Calculated properties

- GaInAsSb (space group P3m1, No. 156), neutral indium on the gallium site (InGa), 36-atom supercell: GGA-PBEsol mean outward NN displacement Δr around the defect 0.132 Å, greatest distance moved by any host atom 0.139 Å
- HfZrGeTiO8 (space group I-4, No. 82), neutral zirconium on the germanium site (ZrGe), 60-atom supercell: GGA-PBEsol mean outward NN displacement Δr around the defect 0.189 Å, greatest distance moved by any host atom 0.189 Å
- gamma-gallium selenide (space group R3m, No. 160), neutral gallium on the selenium site (GaSe) (site 1 of 2), 52-atom supercell: PBE+D3(BJ) mean outward NN displacement Δr around the defect 0.088 Å, greatest distance moved by any host atom 0.172 Å
- GeSiO4 (space group P21212, No. 18), neutral missing germanium atom (VGe), 24-atom supercell: GGA-PBE mean outward NN displacement Δr around the defect 0.067 Å, greatest distance moved by any host atom 0.173 Å
- ZB gallium arsenide, neutral gallium on the arsenic site (GaAs), 54-atom supercell: GGA-PBE mean outward NN displacement Δr around the defect -0.013 Å, greatest distance moved by any host atom 0.013 Å
- Al4PAs3 (space group Pmm2), neutral As-on-Al antisite (next to 2 As and 2 P), 32-atom cell: r²SCAN mean outward NN displacement Δr around the defect 0.141 Å, greatest distance moved by any host atom 0.194 Å
- Hg3SeTe2 (space group P3m1, No. 156), neutral missing tellurium atom (VTe) (site 1 of 2), 24-atom supercell: GGA-PBEsol mean outward NN displacement Δr around the defect -0.486 Å, greatest distance moved by any host atom 1.132 Å
- GeSi2 (space group C2/m, No. 12), neutral missing silicon atom (VSi) (next to 2 Ge and 2 Si), 36-atom supercell: GGA-PBE mean outward NN displacement Δr around the defect -0.193 Å, greatest distance moved by any host atom 0.268 Å